[rev-vdW-DF2//r2SCAN+rVV10] 2×1-reconstructed Si(001) with rebonded SB steps, otherwise H-terminated, reaction SiHCl(g) → SiHCl* (addition to dangling bonds; the Si atom bridges the two sites) at two neighbouring rebonded atoms at a step's foot (bare Si and bare Si), lateral cell area of 4.73 nm² (remark: not checked against measurements): reaction energy from separated reactants to product = -3.55 eV